| compound | symmetry | system | theory | distance from N to Hf (the nearest Hf) [Å] | stretching force constant between N and Hf (the nearest Hf) [eV/Å²] | distance from N to Hf (the 2nd nearest Hf) [Å] | stretching force constant between N and Hf (the 2nd nearest Hf) [eV/Å²] | distance from N to Hf (the 3rd nearest Hf) [Å] | stretching force constant between N and Hf (the 3rd nearest Hf) [eV/Å²] |
|---|---|---|---|---|---|---|---|---|---|
| monoclinic HfO₂ | P2₁/c | O-site N, 3-fold O site, q = -1 | GGA-PBEsol | 1.98 | 13.0 | 2.00 | 11.1 | 2.06 | 7.8 |